Computed values

Compound  Case  Method  Remark  Result
perovskite-type BaTiO<sub>3</sub> co-doped on the Ti sublattice with 1 Y and 1 Ta per 8 formula units  most stable ordering identified (Cm), optimized at zero stress  r2SCAN+rVV10  not checked against measurements  average bond length d<sub>av</sub> of Y 2.195 Å; length of the shortest bond to any yttrium atom 2.185 Å; effective CN of Y atoms 6; maximum atomic displacement of Y relative to its ideal position 0.06 Å; maximum atomic displacement of O relative to its ideal position 0.19 Å
4H-type YAlO<sub>3</sub>  sp. gr. P31c, zero applied stress  r2SCAN+rVV10  not checked against measurements; the 4H hexagonal cell's phonons weren't tested  average bond length d<sub>av</sub> of Y 2.303 Å; effective CN of Y atoms 5.9; average bond length d<sub>av</sub> of Al 1.897 Å; effective CN of Al atoms 5.9